Calculated properties

Hf3Ti4N7 (I4mm), Zr substituting for Ti (site 4 of 4), 25% Zr
functional: WC
DOS near E_F (about ±0.4 eV): 0.364 states/eV per atom

ZnK2Po2 (Ibam), neutral V_Zn defect, 30-atom cell
functional: LDA
remark: doubtful
calculated largest energy gap near the Fermi level: 0.316 eV

Al2Ga2Eu(100) slab (I4/mmm), 4.2 Å film
functional: r²SCAN
net magnetic moment μ: 1.5 Bohr magnetons per atom

Al2Ti3Hf2C3 (R-3m), neutral V_Al defect, 40-atom cell
functional: r2SCAN+SOC
DOS near E_F (about ±0.4 eV): 0.375 states/eV per atom